HfO4W (Pc, No. 7), chlorine-for-oxygen substitution (site 4 of 4), 1 in 16 / GGA-PBEsol / DOS near EF (about ±0.4 eV): 0.333 states/eV per atom